Simulation summary

Crystal, Space group, Functional, B0 [GPa]
ErVB3, P21/m, DFT (PBE), 182